Simulation summary

| compound | space group | case | method | result | observed |
|---|---|---|---|---|---|
| InBi intermetallic | P4/nmm | tin at the bismuth position, 6.25% Sn doping, +0.5% biaxial strain in the (001) plane | DFT-PBE | lattice constant a 4.995 Å; lattice constant c 4.964 Å; mean distance from the doped site to its 4 nearest neighbours 3.202 Å; change in volume per atom -0.702 % | - |
| wurtzite AlP | - | germanium at the aluminum position, 1 out of 18 | DFT-PBEsol | lattice constant a 3.875 Å; lattice constant c 6.303 Å; mean distance from the doped site to its 4 nearest neighbours 2.396 Å; change in volume per atom 0.083 % | - |
| tantalum niobium nitride (TaNbN₂) | Cm | - | DFT-PBE | lattice constant a 7.723 Å; lattice constant b 2.956 Å; lattice constant c 7.723 Å | - |
| rock-salt InTe | - | - | DFT-PBEsol | lattice constant a 6.160 Å | a = 6.16 Å (NaCl type, made at high pressure and temperature) |
| InPS₄ | I-4 | silicon at the phosphorus position, 1 out of 8 | DFT (LDA) | lattice constant a 5.485 Å; lattice constant c 8.996 Å; mean distance from the doped site to its 4 nearest neighbours 2.112 Å; change in volume per atom -0.133 % | - |
| CoPt₂Ni intermetallic | P2/m | - | DFT-PBEsol | lattice constant a 5.345 Å; lattice constant b 2.672 Å; lattice constant c 7.707 Å | - |
| Au₄PbBi intermetallic | I-4m2 | antimony at the bismuth position, -0.8% biaxial strain in the (001) plane, 1/4 doping | DFT-PBE | lattice constant a 5.697 Å; lattice constant c 8.120 Å; mean distance from the doped site to its 16 nearest neighbours 3.374 Å; change in volume per atom -0.331 % | - |
| TaSiC₂ | R3m | - | DFT (r2SCAN) | lattice constant a 3.203 Å; lattice constant c 16.60 Å; density 7.876 g/cm³; mean distance to the nearest neighbour 1.961 Å; shortest distance between two atoms 1.923 Å | - |
| EuGe2-type CaSi₂ | P-3m1 | indium at the silicon position, 1 out of 18 | DFT-PBE | lattice constant a 3.934 Å; lattice constant c 4.953 Å; mean distance from the doped site to its 3 nearest neighbours 2.577 Å; change in volume per atom 2.577 % | - |
| cesium cobalt chloride (CsCoCl₃) | P6₃/mmc | - | DFT-PBE | lattice constant a 7.394 Å; lattice constant c 5.939 Å | a = 7.19, c = 6.03 Å (hexagonal, CsNiCl3 type) |
| SnSi2 | P-3m1 | B substituting for Si (next to 1 Si and 3 Sn), 1 in 16 | DFT-PBE | lattice constant a 4.087 Å; lattice constant c 10.09 Å; mean distance from the doped site to its 4 nearest neighbours 2.237 Å; change in volume per atom -3.652 % | - |
| In₂Al₃Sb₂As₃ | Cm | silicon at the antimony position (next to 1 Al and 3 In), 1 out of 6 | DFT (r2SCAN) | lattice constant a 7.320 Å; lattice constant b 4.230 Å; lattice constant c 17.63 Å; mean distance from the doped site to its 4 nearest neighbours 2.522 Å; change in volume per atom -1.930 % | - |
| tin germanide (SnGe₄) | Imm2 | arsenic at the germanium position (site 5 of 5), doped with 6.25% arsenic | DFT-PBEsol | lattice constant a 4.190 Å; lattice constant b 20.67 Å; lattice constant c 5.869 Å; mean distance from the doped site to its 4 nearest neighbours 2.523 Å; change in volume per atom 1.248 % | - |
| TiNbRu₄Al₂ intermetallic | R-3m | zinc at the aluminum position, doped with 25% zinc | DFT (LDA) | lattice constant a 4.270 Å; lattice constant c 20.89 Å; mean distance from the doped site to its 8 nearest neighbours 2.622 Å; change in volume per atom -0.162 % | - |
| GeC₇ | Amm2 | - | DFT-PBE | lattice constant a 2.704 Å; lattice constant b 5.508 Å; lattice constant c 7.832 Å; density 4.462 g/cm³; mean distance to the nearest neighbour 1.604 Å; mean distance from Ge to its 4 nearest neighbours 1.828 Å | - |
| NiAs-type TiAs | - | - | DFT-PBEsol | lattice constant a 3.615 Å; lattice constant c 6.062 Å; density 5.945 g/cm³; mean distance to the nearest neighbour 2.579 Å; shortest distance between two atoms 2.579 Å | a = 3.64, c = 6.15 Å (β, NiAs type) |